Computed values

Q: What does GFN1-xTB (tight binding) give for Al3InP4 [P-43m] ((001) biaxial strain, ε = +1%)?
A: The lowest Γ-point phonon frequency excluding acoustic modes (imaginary reported as negative) is 80.19 cm⁻¹.

Q: What does EAM (force field) give for PdPt2Ni2 [Imm2]?
A: The lowest Γ-point phonon frequency excluding acoustic modes (imaginary reported as negative) is 66.84 cm⁻¹.

Task: estimate the MACE-MPA-0 (machine-learned potential) result for HfTiSe4 [P-4m2].
Answer: lowest Γ-point phonon frequency excluding acoustic modes (imaginary reported as negative) -53.57 cm⁻¹

Task: estimate the SevenNet-0 (machine-learned potential) result for RuNiCu [P3m1].
Answer: lowest Γ-point phonon frequency excluding acoustic modes (imaginary reported as negative) 99.48 cm⁻¹

Q: What does EAM (force field) give for TaW3 [Cmmm]?
A: The lowest Γ-point phonon frequency excluding acoustic modes (imaginary reported as negative) is 78.12 cm⁻¹.

Q: What does BLYP give for scandium nitride [P63mc] (fixed InN cell)?
A: The lowest Γ-point phonon frequency excluding acoustic modes (imaginary reported as negative) is 169.4 cm⁻¹.

Q: What does PET-MAD-S 1.6 (machine-learned potential) give for AlY6Li [P-6m2]?
A: The lowest Γ-point phonon frequency excluding acoustic modes (imaginary reported as negative) is -48.03 cm⁻¹.

Task: estimate the SevenNet-l3i5 (machine-learned potential) result for cubic CsO4Cl [F-43m] (+3.6% biaxial strain in the (111) plane, other dimensions held).
Answer: lowest Γ-point phonon frequency excluding acoustic modes (imaginary reported as negative) -40.25 cm⁻¹

Task: estimate the LDA result for YGa2 [P6/mmm] (uniaxial strain ∥ [0001]: +1.5%).
Answer: lowest Γ-point phonon frequency excluding acoustic modes (imaginary reported as negative) -36.37 cm⁻¹

Task: estimate the GFN1-xTB (tight binding) result for MgAg6Cl8 [Fm-3m].
Answer: lowest Γ-point phonon frequency excluding acoustic modes (imaginary reported as negative) 23.38 cm⁻¹

Task: estimate the revPBE result for TaRhCo2 [P4/mmm].
Answer: lowest Γ-point phonon frequency excluding acoustic modes (imaginary reported as negative) 129.2 cm⁻¹

Task: estimate the PET-OMat-S (machine-learned potential) result for TaHfSi [P3212].
Answer: lowest Γ-point phonon frequency excluding acoustic modes (imaginary reported as negative) 58.83 cm⁻¹